Within r2SCAN, Fe3Co4Al in Im-3m is found to have a magnetic moment per atom of 1.86 μ_B/atom.

Within PBEsol, Sc15VReRu8Pt7 (20-25) in R3m is found to have a specific surface energy of 2.14 J/m^2.

Lu7ZrNiCuGe6 in P-1 was studied in r2SCAN, where its bulk elastic modulus equals 95 GPa.

NaLiCa2Lu2Si2O8F4 in I41/acd was studied in PBEsol, at the ground state's structure, where its estimated depth of the Ce³⁺ 5d level below the conduction band edge equals 1.23 eV.